Simulation summary

* Co1 Pt1 Si1 (space group F-43m): DFT-PBEsol electronic DOS in a window of about ±0.2 eV centered on the Fermi energy 0.493 states/eV per atom, Fermi-surface average of vF 5.839 10⁵ m/s, GH 79.20 GPa, Hill-averaged Young's modulus 212.3 GPa, C11 377.6 GPa, C12 143.5 GPa
* Mo1 Nb2 S8 W1, isolated sheet, ε_biax = +1% in plane: DFT-PBEsol electronic DOS in a window of about ±0.2 eV centered on the Fermi energy 0.354 states/eV per atom